Calculated properties

Na2CuIrF7 in Imma, orthorhombic
functional: r²SCAN
cohesive energy with spin-orbit coupling: 3.89 eV/atom

K4OsO4 in C2/m, monoclinic
functional: r²SCAN
cohesive energy with spin-orbit coupling: 3.97 eV/atom

K2HfWO6 in Fm-3m, cubic
functional: r²SCAN
cohesive energy with spin-orbit coupling: 6.02 eV/atom

Rb2TaOF5 in I4mm, tetragonal
functional: r²SCAN
cohesive energy with spin-orbit coupling: 5.10 eV/atom

Ti2VNiIr2Al2 in P-4m2, tetragonal
functional: r²SCAN
cohesive energy with spin-orbit coupling: 5.68 eV/atom

NaOsO3 in R3, rhombohedral
functional: r²SCAN
cohesive energy with spin-orbit coupling: 4.83 eV/atom

C12H20Cl2PtS2 in P21/c
functional: r2SCAN+rVV10
cohesive energy with spin-orbit coupling: 4.33 eV/atom

tetragonal perovskite sodium metatantalate
functional: r²SCAN
cohesive energy with spin-orbit coupling: 6.31 eV/atom

lithium yttrium double tungstate in P2/c, monoclinic
functional: r²SCAN
cohesive energy with spin-orbit coupling: 6.37 eV/atom

YTa3O9 in P1, triclinic
functional: r²SCAN
cohesive energy with spin-orbit coupling: 7.28 eV/atom

Na2PtCl6 in P21/c
functional: r²SCAN
cohesive energy with spin-orbit coupling: 2.99 eV/atom

KCa2Ta3O10 in P4/mmm, tetragonal
functional: r²SCAN
cohesive energy with spin-orbit coupling: 6.63 eV/atom

TaCl4F in I-4, tetragonal
functional: r2SCAN+rVV10
cohesive energy with spin-orbit coupling: 4.34 eV/atom

KOsCl6 in R-3, rhombohedral
functional: r2SCAN+rVV10
cohesive energy with spin-orbit coupling: 3.24 eV/atom

WC-type hafnium monosulfide
functional: r²SCAN
cohesive energy with spin-orbit coupling: 6.16 eV/atom

tungsten(IV) sulfide in P-6m2, hexagonal
functional: r2SCAN+rVV10
cohesive energy with spin-orbit coupling: 5.58 eV/atom
measured: WS2 (P63/mmc): cohesive energy = 5.71 eV per atom (heats of formation)